Computed values

NbO8TiW2 [#47], neutral tungsten vacancy (V_W) (site 1 of 2), 36-atom cell, chemical potentials of the pure elements by DFT-PBEsol (remark: doubtful: the cell isn't fully relaxed) -> formation energy 0.46 eV
C2OTi3 [#12], (010) facet, t_film = 4.5 Å by DFT-HSE06 -> density of states within about 0.2 eV of the Fermi level 0.223 states/eV per atom